Formula  Symmetry  Case  Method  Result
LuAu2  Cmmm  at the lattice parameters of UAu2  AM05+SOC  near-Fermi-level density of states (DOS, window half-width ≈ 0.4 eV) 0.623 states/eV per atom
CsIn3  I-4m2  -1.5% uniaxial deformation along [001], cell otherwise fixed  HSE06 hybrid DFT  average distance from each atom to its closest neighbor 3.168 Å; minimum distance from Cs to its nearest neighbors 3.964 Å; maximum first-shell bond length around cesium 4.640 Å